{"compound": "Fe2SeS3", "space_group": "Pc, No. 7", "method": "r2SCAN", "heat of formation [eV per atom]": -0.42}
{"compound": "Na2LiAlP2", "space_group": "P-4m2, No. 115", "method": "r2SCAN", "D_calc [g/cm3]": 2.13, "energy above the lowest-energy combination of other phases [meV per atom]": 40, "cohesive energy [eV per atom]": 3.09}
{"compound": "LiMn3O6", "space_group": "P2/m, No. 10", "method": "r2SCAN+U", "calculated band-gap energy [eV]": 0.94}
{"compound": "CuInCl4", "space_group": "P-42c", "method": "r2SCAN", "V/N [A^3/atom]": 26.7}
{"compound": "HfO2", "space_group": "P-3m1", "method": "HSE06", "calculated band-gap energy [eV]": 6.12, "measured": "HfO2 (phase not stated): band gap = 5.8 eV"}
{"compound": "Ca2Ru3CuGe4", "space_group": "P-4m2, No. 115", "method": "r2SCAN", "V/N [A^3/atom]": 17.9}
{"compound": "Pd2InTe3", "space_group": "R-3m, No. 166", "method": "r2SCAN", "net magnetization [μB per atom]": 0.00}
{"compound": "CsNaV2O6", "space_group": "P-1, No. 2", "method": "r2SCAN", "heat of formation [eV per atom]": -2.51}
{"compound": "V3OS", "space_group": "Cmcm, No. 63", "method": "PBE", "bulk elastic modulus [GPa]": 216}
{"compound": "LaCoO3", "space_group": "P63mc", "method": "PBE", "calculated smallest direct band-gap energy E_g,dir [eV]": 1.16, "measured": "LaCoO3 (R-3c): band gap = 0.3 eV"}
{"compound": "BaCrAs", "space_group": "P4/nmm, No. 129", "method": "r2SCAN", "calculated band-gap energy [eV]": 0.00}
{"compound": "CuFeO(AsO4)", "space_group": "Pnma, No. 62", "method": "a study of an altermagnet's splitting in HSE06 (with r2SCAN's k-mesh correction)", "remark": "from a coarse k-mesh", "HSE06 mean altermagnetic band splitting [eV]": 0.016}